{"compound": "LaPd5", "space_group": "#191", "method": "phonons alone in PBEsol, at 300 K", "electron mean free path λ (300 K) [nm]": 3.9}
{"compound": "Ag2SnCl6", "space_group": "#58", "method": "DFT-HSE06", "ΔE_f [eV per atom]": -0.85}